{"compound": "SiO2(101) surface in the α-cristobalite phase with a silanol number of 4.9 OH/nm² (single silanols)", "system": "etch step (*O)3SiBr + H2O(g) → (*O)3Si(OH) + HBr(g) (H2O replacing Br), in-plane cell area of 1.63 nm²", "method": "HSE06-D3(BJ)//r2SCAN+rVV10 with a ωB97M-V cluster correction", "remark": "r2SCAN+rVV10 missed its lab check on barriers; a higher saddle may lie on the way", "E_act (adsorbed reactants → TS) [eV]": 1.00, "TS energy relative to isolated reactants [eV]": 0.40, "Ea,rev (from adsorbed products) [eV]": 0.94}